Simulation summary

At the DFT (r2SCAN) level, interstitial O in a stack of amorphous HfO2 and amorphous SiO2 between TiN(001) electrodes with 1.7 more O per nm² (4.2 Å from the electrode's outer plane at interface 1 (with the amorphous HfO2), in the amorphous HfO2, 8.6×10¹³ per cm²) (remark: one site in one model; the defect moves or rebonds away from this site) shows a number of Bader electrons that the electrode gains from the defect of -0.90, a Bader charge of the O atom of -1.28 e and a length of the O atom's shortest bond, to Hf of 2.010 Å.
At the DFT (PBEsol) level, interstitial F in a stack of monoclinic HfO2(001) between TiN(111) electrodes (1.3 Å from the electrode's outer plane at interface 1, 6.3×10¹³ per cm²) (remark: one site in one model) shows a number of Bader electrons that the electrode gains from the defect of -0.39 and a Bader charge of the F atom of -0.82 e.